Calculated properties

4H-SiC (P63mc), substitutional cadmium on the silicon site, 4H polytype, charge -1, spin 1/2, on the hexagonal site of Si, about C1 symmetry, nucleus: C with 4 Si at 1.87 to 1.89 Å, 6.41 Å from the atom with the most spin by r2SCAN on HSE06 geometries (remark: in a test radical the isotropic part was over 25% off the all-electron value) -> isotropic ¹³C hyperfine coupling a 11.4 MHz, axial ¹³C hyperfine coupling b (A∥ = a + 2b) 6.07 MHz
diamond (C), platinum at a substitutional site, charge +1, spin 1/2, about C3v symmetry, nucleus: C with 3 C at 1.49 to 1.52 Å and 1 Pt at 1.86 Å, 3.12 Å from the atom with the most spin, mean of 3 alike by DD-PBE0 on HSE06 geometries -> isotropic ¹³C hyperfine coupling a 1.96 MHz, axial ¹³C hyperfine coupling b (A∥ = a + 2b) 4.22 MHz, net spin on the atom (in its Voronoi cell) 0.038 electrons